Computed values

According to MACE-MPA-0 (machine-learned potential), ordered PbSe0.75Te0.25 (Imm2, No. 44) (remark: doubtful: it relaxed to a cell whose proportions differ from the given one's by over 8%) has a minimum optical phonon frequency ω_min at the Γ point (imaginary modes negative) of 17.43 cm-1.
According to MACE-MPA-0 (machine-learned potential), Li3Al (Fm-3m) has a V/N of 16.4 Å3/atom.
According to DFT (r2SCAN), HfCu2Al (P63/mmc) (on the lattice of TiCu2Al) has a near-Fermi-level density of states (DOS, window half-width ≈ 0.2 eV) of 0.268 states/eV per atom.
At the hybrid DFT (HSE06) level, Bi7Sb (bismuth antimonide) (R3m, No. 160) shows a V/N of 35.6 Å3/atom.